Compound & Functional & Result \\
\hline
H|Si2|H at +3% strain with 17×10¹² holes per cm² & r2SCAN meta-GGA & band gap change due to the Stark effect -6 meV; gate voltage -2.02 V; capacitance-equivalent oxide thickness 1.71 nm \\
Br|Ge2|F at −1% strain with 5×10¹² electrons per cm² & VASP (PBE, rigid bands) & band gap change due to the Stark effect -23 meV; capacitance-equivalent oxide thickness 1.86 nm \\
Cl|Si3|H at +2% strain with 20×10¹² electrons per cm² & VASP (PBE, rigid bands) & band gap change due to the Stark effect 23 meV \\
H|Ge1Si1Ge1|H at +0.5% strain with 4×10¹² electrons per cm² & Quantum ESPRESSO (PBE, charged gate) & band gap change due to the Stark effect -22 meV; gate voltage 1.18 V; capacitance-equivalent oxide thickness 2.01 nm \\
Cl|Ge1Si1|CN at −1% strain with 25×10¹² electrons per cm² & VASP (PBE, rigid bands) & band gap change due to the Stark effect 68 meV; gate voltage 1.35 V; capacitance-equivalent oxide thickness 1.48 nm \\
Cl|Si1Ge4Si1|NC at +0.5% strain with 10.5×10¹² holes per cm² & VASP (PBE, rigid bands) & band gap change due to the Stark effect -30 meV; gate voltage -1.43 V; capacitance-equivalent oxide thickness 1.71 nm \\
H|Si2|Cl at +1% strain with 16×10¹² holes per cm² & our DFT code (LDA, charged gate) & band gap change due to the Stark effect -29 meV; gate voltage -1.63 V; capacitance-equivalent oxide thickness 1.70 nm \\
H|Si1Ge1|CH3 at +0.5% strain with 5×10¹² holes per cm² & VASP (PBE, rigid bands) & band gap change due to the Stark effect -45 meV; capacitance-equivalent oxide thickness 1.80 nm \\